First-principles data

formula, space group, case, theory, remark, result
BeHg₄Se₅, I4̄, "biaxially strained by +1.6% in the (100) plane, cell otherwise fixed", DFT-PBEsol, -, "energy relative to the unstrained cell 4.729 meV/atom; mean in-plane stress, positive in tension 1.808 GPa"
CoPt₃Ni₄, Imm2, +1% biaxial strain parallel to (100), EAM (force field), -, "energy relative to the unstrained cell 1.048 meV/atom; mean in-plane stress, positive in tension 1.346 GPa"
Mg₄MnCd₃S₄Te₄, Cm, +1.5% axial strain in the [010] direction, MACE-MPA-0+D3(BJ) (machine-learned potential), -, "energy relative to the unstrained cell 0.827 meV/atom; uniaxial stress, positive in tension 0.625 GPa"
Li2Si3O7, Pbcm, -1.6% uniaxial strain along [100], r2SCAN+rVV10, -, "energy relative to the unstrained cell 0.843 meV/atom; uniaxial stress, positive in tension -1.412 GPa"
SnPbSi₄CGe₅, R3, +1.6% biaxial strain parallel to (0001), PET-MAD-S 1.6 (machine-learned potential), -, "energy relative to the unstrained cell 5.077 meV/atom; mean in-plane stress, positive in tension 2.311 GPa"
SrHg2InBi, C2/m, "+2% biaxial strain in the (010) plane, other dimensions held", DFT-PBEsol, -, "energy relative to the unstrained cell 5.778 meV/atom; mean in-plane stress, positive in tension 1.556 GPa"
PtNi₇, Cmmm, +0.8% biaxial strain parallel to (001), PET-OMat-S (machine-learned potential), -, "energy relative to the unstrained cell 1.086 meV/atom; mean in-plane stress, positive in tension 1.856 GPa"
Zn₂Cd₂SSeTe₂, Amm2, -1.6% biaxial strain parallel to (001), Stillinger-Weber (force field), -, "energy relative to the unstrained cell 3.737 meV/atom; mean in-plane stress, positive in tension -1.424 GPa"
Pb₄Sn₃S₆Se, Cm, +1% axial strain in the [010] direction, DFT-r2SCAN, -, "energy relative to the unstrained cell 0.465 meV/atom; uniaxial stress, positive in tension 0.594 GPa"
CoCu₂, P3̄m1, -1.5% biaxial strain parallel to (0001), PET-OMat-S (machine-learned potential), -, "energy relative to the unstrained cell 5.725 meV/atom; mean in-plane stress, positive in tension -5.622 GPa"
Sc₃InN₄, Pm3̄m, "biaxially strained by +2% in the (001) plane, cell otherwise fixed", PET-OMat-S (machine-learned potential), -, "energy relative to the unstrained cell 12.31 meV/atom; mean in-plane stress, positive in tension 7.832 GPa"
NiAg5In4, C2/m, +2.4% biaxial strain in the (001) plane, PET-OMat-S (machine-learned potential), -, "energy relative to the unstrained cell 5.888 meV/atom; mean in-plane stress, positive in tension 1.802 GPa"
2H-YCuO₂, -, -2.4% biaxial strain parallel to (101̄0), DFT-r2SCAN, -, "energy relative to the unstrained cell 15.72 meV/atom; mean in-plane stress, positive in tension -6.836 GPa"
Hf6CN5, C2/m, -0.8% uniaxial strain along [010], MACE-MPA-0 (machine-learned potential), -, "energy relative to the unstrained cell 0.894 meV/atom; uniaxial stress, positive in tension -3.065 GPa"
Sr₃MgFe₂O₉, P3̄m1, "biaxially strained by -4.5% in the (0001) plane, cell otherwise fixed", MACE-MPA-0 (machine-learned potential), -, "energy relative to the unstrained cell 47.67 meV/atom; mean in-plane stress, positive in tension -15.51 GPa"
Ga₂B₅N₆P, R3m, "biaxially strained by +2% in the (0001) plane, cell otherwise fixed", MACE-MPA-0 (machine-learned potential), -, "energy relative to the unstrained cell 10.78 meV/atom; mean in-plane stress, positive in tension 10.29 GPa"
Ti6NbAl5, P2/m, +3% shear strain between [100] and [010], PET-OMAD-S (machine-learned potential), -, energy relative to the unstrained cell 3.563 meV/atom; shear stress 2.331 GPa
IrCu₂Ni, I4/mmm, -2.4% biaxial strain parallel to (100), PET-OMat-S (machine-learned potential), -, "energy relative to the unstrained cell 7.506 meV/atom; mean in-plane stress, positive in tension -4.418 GPa"
Hf₂Ir₂CoNiAl₂, P4̄m2, "uniaxial [100] strain of +2%, laterally clamped", DFT-r2SCAN, doubtful, energy relative to the unstrained cell 5.599 meV/atom
SrN (strontium mononitride), C2/m, shear strain of +6.75% between the [100] and [010] directions, CHGNet 0.3.0 (machine-learned potential), -, energy relative to the unstrained cell 0.554 meV/atom; shear stress 0.197 GPa
HfTe₅ (hafnium pentatelluride), Cmcm, -1.5% axial strain in the [001] direction, rev-vdW-DF2, -, "energy relative to the unstrained cell 1.465 meV/atom; uniaxial stress, positive in tension -0.953 GPa"
Pb₂HgO₂Cl₂, C2/m, +1.2% biaxial strain parallel to (010), DFT (LDA), -, "energy relative to the unstrained cell 0.951 meV/atom; mean in-plane stress, positive in tension 0.610 GPa"
Hf₃PtS₂Se₆, P2/m, "uniaxial [010] strain of +1%, laterally clamped", rev-vdW-DF2, -, "energy relative to the unstrained cell 0.906 meV/atom; uniaxial stress, positive in tension 1.318 GPa"
wolframite-type iron(III) niobate, -, +1% biaxial strain parallel to (001), MACE-MPA-0 (machine-learned potential), -, "energy relative to the unstrained cell 1.953 meV/atom; mean in-plane stress, positive in tension 2.686 GPa"
MgZn₆Se₅Te₂, R3m, -0.8% biaxial strain parallel to (0001), DFT-PBEsol, -, "energy relative to the unstrained cell 1.247 meV/atom; mean in-plane stress, positive in tension -0.912 GPa"
BaGdS₂, R3̄m, "biaxially strained by -3.6% in the (0001) plane, cell otherwise fixed", PET-OMat-S (machine-learned potential), -, "energy relative to the unstrained cell 29.71 meV/atom; mean in-plane stress, positive in tension -5.310 GPa"
Sn₆Ge₅Si₅, P3m1, -1% biaxial strain parallel to (0001), GFN1-xTB (tight binding), -, "energy relative to the unstrained cell 1.861 meV/atom; mean in-plane stress, positive in tension -1.115 GPa"
NaYCo₄O₈, F4̄3m, -3% biaxial strain parallel to (001), DFT-PBEsol, -, "energy relative to the unstrained cell 5.145 meV/atom; mean in-plane stress, positive in tension -2.596 GPa"
Ge₃SnSe₂Te₂, P4mm, +0.8% axial strain in the [110] direction, DFT-r2SCAN, -, "energy relative to the unstrained cell 0.624 meV/atom; uniaxial stress, positive in tension 1.044 GPa"
Pt₃AuPd₂Cu₆, I4mm, -1.5% biaxial strain parallel to (100), EAM (force field), -, "energy relative to the unstrained cell 2.670 meV/atom; mean in-plane stress, positive in tension -2.259 GPa"
Cr₈Ir, I4/mmm, -1.5% axial strain in the [001] direction, PET-OMat-S (machine-learned potential), -, "energy relative to the unstrained cell 2.891 meV/atom; uniaxial stress, positive in tension -5.253 GPa"
Ru2CoNiSi4, Cmmm, +1.5% biaxial strain in the (010) plane, DFT-PBEsol, -, "energy relative to the unstrained cell 4.304 meV/atom; mean in-plane stress, positive in tension 4.012 GPa"